Simulation summary

Ag2HgGeSe2S2 in C2, V on Ge's site by the study of a defect (r2SCAN+rVV10, against HSE06's band edges) -> mid-gap defect formation energy in the most favourable chemical-potential limit 0.76 eV
wolframite-type TaGaO<sub>4</sub>, Ag interstitial (Ag<sub>i</sub>) by the study of a defect (r2SCAN, against HSE06's band edges, with one trapped carrier's self-interaction removed) -> mid-gap defect formation energy in the most favourable chemical-potential limit 5.01 eV, ΔE<sub>f</sub> of the interstitial (E<sub>F</sub> at mid-gap, μ of the pure element) 5.01 eV
tetragonal ZnCdGe<sub>2</sub>P<sub>4</sub> in I-4, Al interstitial (Al<sub>i</sub>) by the study of a defect (r2SCAN, against HSE06's band edges) -> mid-gap defect formation energy in the most favourable chemical-potential limit 3.86 eV, ΔE<sub>f</sub> of the interstitial (E<sub>F</sub> at mid-gap, μ of the pure element) 2.69 eV
monoclinic HfZn<sub>2</sub>O<sub>4</sub> in C2/m, Cl interstitial (Cl<sub>i</sub>) by the study of a defect (r2SCAN, against HSE06's band edges) -> mid-gap defect formation energy in the most favourable chemical-potential limit 2.48 eV, ΔE<sub>f</sub> of the interstitial (E<sub>F</sub> at mid-gap, μ of the pure element) 1.28 eV